crystal  system  method  remark  molecular adsorption energy (negative if bound) [eV]
clean ruthenium (0001) surface  tricarbonyl(trimethylenemethane)ruthenium adsorbed on a full inhibitor layer of (3-aminopropyl)triethoxysilane (bound by APTES → SiC9H22NO3* + ½ H2; 1.3 per nm²), less one molecule per cell,, supercell area of 1.57 nm²  r2SCAN+rVV10  not checked against measurements  -1.14
clean TiN(100) surface  Mo(CO)6 adsorbed on a full inhibitor layer of N,N-dimethylaniline (bound by PhNMe2 → C8H10N* + ½ H2; 2.2 per nm²), supercell area of 1.78 nm²  rev-vdW-DF2//r2SCAN+rVV10  not checked against measurements  -0.40
amorphous HfO₂ surface with an OH density of 6.7 nm⁻²  tetraisopropoxohafnium adsorbed on a full inhibitor layer of acetic acid (bound by AcOH + OH* → C2H3O2* + H2O; 6.7 per nm²), supercell area of 1.19 nm²  ωB97M-V//r2SCAN+rVV10  not checked against measurements; crowded by its periodic images; one patch of a glass that a learned potential made  -1.19
methylated amorphous SiO2 (a model of SiOCH), with 2.8 Si-CH3 and 1.4 OH per nm², carrying the product of O-H* + Mo(PhEt)2 → O-Mo(PhEt)(PhEt·H)*  H2 adsorbed, supercell area of 1.45 nm²  ωB97M-V//r2SCAN+rVV10  not checked against measurements; one patch of a glass that a learned potential made; the precursor's own reaction is doubtful; the slab may have a lower form  -0.09
clean copper (110) surface  tricarbonyl(trimethylenemethane)ruthenium adsorbed, supercell area of 1.08 nm²  r2SCAN+rVV10  the adsorbed molecule has a nearly broken bond  -2.90
bare W(110)  tris(methylcyclopentadienyl)yttrium adsorbed on a full inhibitor layer of (dimethylamino)trimethylsilane (bound by SiMe3(NMe2) → SiC5H14N* + ½ H2; 2.0 per nm²), 1.48 nm² cell  optB88-vdW//r2SCAN+rVV10  not checked against measurements  -0.99